r2SCAN run on RbLuAsI (R3m), at 4 GPa finished: hole mass (harmonic mean over directions) = 0.876 m_e
PW91 run on ordered Ga₀.₈Al₀.₂As (Cm), uniaxially strained by +2% along [010] finished: hole mass (harmonic mean over directions) = 0.060 m_e
LAK run on Pb3Zr2HfO9 (Amm2) finished: hole mass (harmonic mean over directions) = 0.645 m_e
r2SCAN run on O₅WZr (Pm), -1% equibiaxial strain in (001) finished: hole mass (harmonic mean over directions) = 1.881 m_e, mean in-plane stress, positive in tension = -3.208 GPa